DFT-r2SCAN predicts that a neutral Ba vacancy in BaFeNiP2 [C2] (30-atom cell) has an average outward relaxation of the first-neighbor shell around the defect of -0.003 Å and a largest displacement magnitude among host-lattice atoms of 0.252 Å. DFT-PBEsol gives monoclinic TiSnS2Se2 [#8] an electronic DOS in a window of about ±0.4 eV centered on the Fermi energy of 0.305 states/eV per atom. DFT-PBEsol predicts that In on the Al site in orthorhombic Cr4AlB6 [#65] (1 in 4) has an electronic DOS in a window of about ±0.4 eV centered on the Fermi energy of 0.557 states/eV per atom. DFT-PBEsol gives a neutral Cu vacancy defect (site 2 of 2) in hexagonal Cu6InGa [#187] (24-atom cell) an electronic DOS in a window of about ±0.4 eV centered on the Fermi energy of 0.324 states/eV per atom. DFT-PBEsol predicts that Co substituting for Cu in ScPd2Cu [P4/mmm] (1 in 8) has an energy of substitution of 0.08 eV. PET-OMat-S (machine-learned potential) predicts that the (100) surface of Na2InGaSe4 [I-4] (6.7 Å film) has a surface formation energy of 0.36 J/m². optB86b-vdW gives the (110) surface of MnRh2Al [Fm-3m] (6.3 Å film) a theoretical band gap of 0.00 eV. sX-LDA predicts that the (001) surface of Rb2ZrCl2I4 [C2/m] (19.2 Å film) has a theoretical minimum direct band gap of 2.543 eV. DFT-r2SCAN gives orthorhombic Ba7SrPd2Au6 [#42] an average distance d_avg from Ba to the 7 nearest atoms of 3.397 Å. PBEsol+DMFT predicts that vanadium on the Ta site (15-fold site) in orthorhombic Ta4Cr3 [#65] (1 in 16) has a largest long-lived d-shell local moment in the paramagnetic state of 0.291 Bohr magnetons and a maximum equal-time d-shell moment of 1.987 Bohr magnetons. N12-SX gives a (100) film of barium copper sulfur fluoride (about 8 Å thick) an ionisation energy of 4.01 eV. vdW-DF3-opt1 gives tetragonal Y2TeSe(110) surface [#99] (8.7 Å film) (remark: doubtful: it includes the strain energy of another functional's geometry) a surface formation energy of 0.59 J/m².